Computed values

Q: What does HSE06 on r²SCAN geometries give for the 72 In atoms in am-In2O3 (sample 7, generated by quenching, no defect introduced) (remark: such values missed their lab check, which had only other elements; a learned potential made the glass)?
A: The site-averaged absolute value of C_Q for ¹¹⁵In (all In sites) is 214 MHz, the average absolute nuclear quadrupole coupling constant (C_Q) of ¹¹⁵In for the 6 sites with 4-fold oxygen coordination is 264 MHz, the average absolute nuclear quadrupole coupling constant (C_Q) of ¹¹⁵In for the 32 sites with 5-fold oxygen coordination is 238 MHz and the average absolute nuclear quadrupole coupling constant (C_Q) of ¹¹⁵In for the 34 sites with 6-fold oxygen coordination is 183 MHz.

Task: estimate the r²SCAN with semicore states result for amorphous InGaZnO4 cooled from the melt at 3 K/ps (defectless) (remark: such values missed their lab check, which had only other elements; a learned potential made the glass).
Answer: site-averaged absolute QCC (C_Q) of In-115, mean across 8 quenched structures 223 MHz, mean ¹¹⁵In NQCC magnitude (C_Q, lowest of 8 quenched configurations) 196 MHz, mean absolute C_Q(¹¹⁵In), max. of 8 quenched samples 247 MHz and 1σ sample-to-sample spread in the mean absolute ¹¹⁵In quadrupolar coupling constant C_Q across 8 quenched samples 15 MHz

Q: What does r2SCAN give for the 60 In atoms in amorphous ternary oxide containing indium and zinc in a mole ratio of 5 to 1 (sample 5, generated by quenching, no defect introduced) (remark: such values missed their lab check, which had only other elements; a learned potential made the glass)?
A: The site-averaged absolute value of C_Q for ¹¹⁵In (all In sites) is 203 MHz, the average absolute nuclear quadrupole coupling constant (C_Q) of ¹¹⁵In for the 26 sites with 5-fold oxygen coordination is 214 MHz and the average absolute nuclear quadrupole coupling constant (C_Q) of ¹¹⁵In for the 32 sites with 6-fold oxygen coordination is 187 MHz.